First-principles data

Task: estimate the a collision-limit estimate on CCSD(T)//PBE0-D3(BJ) with Lindemann falloff result for the gas-phase reaction AlH2(CH3) → AlH2 + CH3 (remark: not checked against measurements).
Answer: log10 of an upper bound on the rate constant in s⁻¹ (300 °C, in 100 Pa of N2) -14.5

Q: What does DFT-r2SCAN give for a Zn atom (bonded to 4 O; 2.90 Å from the defect) at interstitial H (charge -1; as H on metal; nearest metals Zn at 1.7 Å, In at 2.0 Å, Ga at 2.9 Å, Zn at 2.9 Å and Zn at 3.2 Å) in amorphous InGaZnO_x (In/Ga/Zn molar ratio 3/1/2) (remark: not checked against measurements; a learned potential made the glass; usually not the lowest form at this charge; without the cell's charged background, about 0.2 eV higher per unit of positive charge; with the core hole its sign may differ)?
A: The initial-state Zn 1s binding-energy shift (relative to its element's mean in the defect-free film) is 0.12 eV and the initial-state Zn 1s binding-energy shift (relative to the same atom without the defect) is 0.03 eV.

Q: What does LC-ωPBE-D3(BJ)/SMD//B3LYP-D4 give for hydrolytic Si–Si scission of Si(GeH₃)(SiH₃)(OH)-SiH₃, a cluster model for SiGe, in water (3 further explicit waters, in pure water, direct path with no adduct) (remark: this method missed its lab check; the change with temperature is unreliable)?
A: The log10 of the Eyring rate per bond in s⁻¹ (80 °C, in pure water) is -6.7 and the log10 of the Eyring rate per bond in s⁻¹ (160 °C, in pure water) is -4.6.

Task: estimate the HSE06 (partly with r²SCAN force constants) + T-matrix and Boltzmann transport result for a Sb dopant on a Si site in beta-silicon nitride (charge -1, Sb relaxed off the site, like an interstitial beside a vacancy, no free-carrier scattering, 1e20 defects/cm³, averaged over directions) (remark: the same calculation in r2SCAN missed its lab check on dopants that give free carriers; the defect's scattering is probably a little low; this method makes the pure crystal's conductivity far too high).
Answer: lattice thermal conductivity at 300 K (free paths limited by boundaries to 20 nm) 16.2 W/(m K), lattice thermal conductivity at 300 K (free paths limited by boundaries to 100 nm) 27.8 W/(m K) and lattice thermal conductivity at 300 K (free paths limited by boundaries to 1000 nm) 41.4 W/(m K)

Task: estimate the r²SCAN on r²SCAN+rVV10 geometries result for a freestanding polar orthorhombic (Pmn2_1) HfO₂ (101) slab with 6 cation layers (indexed on a 3.4 × 5.1 × 3.8 Å cell, with 1 × (OH⁻ added on the positive face and H⁺ added on the negative face) per 26 Å² cell, faces named by its polarization as cut) (remark: not checked against measurements; the film left that phase as it relaxed, and what it became depends on the search).
Answer: excess energy per surface area (mean of both faces, relative to the crystal and free H2O at 0 K) 1.350 J/m² and energy relative to the bulk monoclinic (P21/c) phase and free H2O at 0 K 492.2 meV per cation

Task: estimate the r²SCAN on HSE06 geometries result for the B interstitial in c-silicon (charge 0, spin 1/2, about Cs symmetry, nucleus: Si with 4 Si at 2.32 to 2.38 Å, 4.58 Å from the atom with the most spin) (remark: this charge is never the stable one).
Answer: net spin on the atom (in its Voronoi cell) 0.031 electrons

Task: estimate the scalar-relativistic PBE0 result for an isolated He⁰–Al⁰ atom pair (lowest electronic state found, relative to the separate atoms) (remark: not checked against measurements).
Answer: interaction energy (1.2 Å apart) 4.494 eV, interaction energy (1.3 Å apart) 3.128 eV, interaction energy (1.4 Å apart) 2.245 eV, interaction energy (1.5 Å apart) 1.655 eV, interaction energy (1.6 Å apart) 1.243 eV and interaction energy (1.8 Å apart) 0.722 eV

Q: What does RPBE on rescaled r²SCAN geometries give for Cl migration by the interstitial mechanism in OsAl (Pm-3m) (remark: not checked against measurements; the small cell strains the saddle, raising its energy; the barrier differs much at the rougher settings that chose the path)?
A: The migration barrier for diffusion in three dimensions (without zero-point energy) is 0.78 eV and the migration barrier for diffusion in three dimensions (with zero-point energy from r2SCAN) is 0.77 eV.

Task: estimate the DFT-PBEsol result for polar orthorhombic (Pca21) ZrO₂ with Al on 6.25% of the cation sites and Ta on 6.25% of the cation sites ((001) film at 0% biaxial strain, one quasi-random Zr28Al2Ta2O64 cell) (remark: not checked against measurements).
Answer: mean static permittivity (at fixed strain) 26.9, static permittivity normal to the film (at fixed strain) 29.7, mean optical permittivity 5.46, static permittivity along the long axis a (at fixed strain) 21.8, static permittivity along b (at fixed strain) 29.3 and static permittivity along the polar axis c (at fixed strain) 29.7

Task: estimate the optB88-vdW//rev-vdW-DF2 result for the (10-11) surface of Pd2Si (P-62m) (outer planes as cut: Si/Pd/Pd/Pd at depths of 0.0/0.2/0.7/1.0 Å) (remark: not checked against measurements).
Answer: surface energy (at mid-range chemical potentials) 1.7 J/m²

Q: What does PBE0-D3(BJ)//ωB97X-D3(BJ) give for the gas-phase reaction CH3CH2SH + cyclo[OSiH2OSiH2OSiH2OSiH2] → CH3CH2SSiH2OSiH2OSiH2OSiH2OH (second reactant: a molecular model of a siloxane ring of four Si; surface modeled: silica) (remark: not checked against measurements)?
A: The reaction enthalpy at 298 K is 25.8 kJ/mol.

Task: estimate the RPBE on rescaled rev-vdW-DF2 geometries result for S in place of one Al atom in the top plane of the Al-terminated Al3Ti(110) surface (remark: the same calculation in rev-vdW-DF2 missed its lab check on pure metals).
Answer: substitution energy (S taken from gaseous H2S minus H2, Al returned to solid Al) -0.63 eV